Crystal & Symmetry & Case & measured & Method & Result \\
\hline
tetragonal Al$_8$Ge & I4/mmm, tetragonal & - & - & rSCAN & density of electronic states g(E) within roughly 0.2 eV on either side of the Fermi level 0.377 states/eV per atom \\
LiAg3HfSe4 & P-43m & - & - & PBEsol & atomic volume 25.2 Å³ per atom \\
monoclinic Ta$_2$Mn & P2$_1$/m, monoclinic & - & - & r2SCAN & average Mn-site bond length (12 nearest neighbors) 2.800 Å \\
W7Ir & Pm-3 & - & - & PET-MAD-S 1.6 (machine-learned potential) & polycrystalline longitudinal elastic wave velocity v$_l$ 4.664 km s⁻¹; v$_t$ (polycrystal) 2.524 km s⁻¹; elastic Debye temperature θ$_D$ 333.9 K \\
tetragonal Nb$_4$Co$_3$Ir & I4/mmm, tetragonal & - & - & PBEsol & minimum optical phonon frequency ω$_{min}$ at the Γ point (imaginary modes negative) 57.24 cm^-1 \\
tetragonal TaNbCo$_2$Si$_2$ & P$\bar{4}$m2, tetragonal & - & - & MACE-MPA-0 (machine-learned potential) & E$_{form}$ -0.46 eV/atom \\
rhombohedral Zn$_3$Ga$_2$O$_6$ & R3m, rhombohedral & - & - & LDA & harmonic mean of the directional hole effective masses 0.942 m₀ \\
tetragonal Nb$_3$Ru$_4$Ag & I4/mmm, tetragonal & - & - & PBEsol & minimum optical phonon frequency ω$_{min}$ at the Γ point (imaginary modes negative) 87.65 cm^-1; phonon-limited in-plane resistivity ρ$_{ab}$ at 300 K 41.99 micro-ohm cm; 300 K lattice-scattering resistivity along c 43.24 micro-ohm cm; electron-phonon coupling parameter 0.561; electronic mean free path at T = 300 K 17.65 nm \\
hexagonal CsZnP & P$\bar{6}$m2, hexagonal & - & - & PBEsol & minimum optical phonon frequency ω$_{min}$ at the Γ point (imaginary modes negative) 68.87 cm^-1 \\
CaRhSi5 & P4/mmm & - & - & r2SCAN & density of electronic states g(E) within roughly 0.2 eV on either side of the Fermi level 0.311 states/eV per atom \\
tetragonal Na$_2$LiSbSe$_4$ & I$\bar{4}$, tetragonal & - & - & AM05 & harmonic mean of the directional hole effective masses 1.324 m₀ \\
CaZrCl6 & Fm-3m & - & - & r2SCAN & minimum optical phonon frequency ω$_{min}$ at the Γ point (imaginary modes negative) -38.39 cm^-1 \\
trigonal Hf$_3$PtS$_3$Se$_5$ & P3m1, trigonal & +1% biaxial strain parallel to (0001) & - & rVV10 & atomic volume 24.0 Å³ per atom \\
monoclinic KNaNb$_2$O$_6$ (potassium sodium niobate) & Pm, monoclinic & -2.25% biaxial strain parallel to (001) & - & HSE06 & theoretical electronic band gap 3.26 eV \\
wurtzite aluminum nitride & P6$_3$mc, hexagonal & -0.75% biaxial strain parallel to (11$\bar{2}$0) & unstrained AlN (hexagonal, P63mc): band gap = 6.3 eV & WC & theoretical E$_g$ (direct) 4.223 eV \\
Li2BaSe2 & P-3m1 & - & - & PET-OMat-S (machine-learned potential) & atomic volume 26.0 Å³ per atom \\